Simulation summary

Formula, Functional, Remark, "Barrier along the proposed path, relative to the adsorbed reactant [eV]"
reaction Al(C2H5)2(Cp)* → Al(C2H5)(Cp)* + C2H5* on Al-terminated Ni2Al3(10-11), optB88-vdW//rev-vdW-DF2, "the same calculation in rev-vdW-DF2 missed its lab check; an adsorbate's ring lies on the surface, and has nearly left its metal; no saddle was found on the path", 0.25